Computed values

Pt2HfO6 (Pnnm) by r²SCAN, quasi-harmonic to first order => mean Grüneisen parameter at 300 K by r2SCAN 0.82, thermal pressure coefficient at 300 K by r2SCAN 2.18 MPa/K
tetragonal AlFeN2 (P-4m2, #115) by r²SCAN, quasi-harmonic to first order => mean Grüneisen parameter at 300 K by r2SCAN 0.55, thermal pressure coefficient at 300 K by r2SCAN 1.43 MPa/K